crystal & symmetry & method & result \\
\hline
RhNiCr & C2/c & r2SCAN meta-GGA & heat of formation -0.04 eV per atom \\
Sn2La3Na3Ge & Pmc21 & r2SCAN meta-GGA & cell volume per atom 29.3 Å^3/atom \\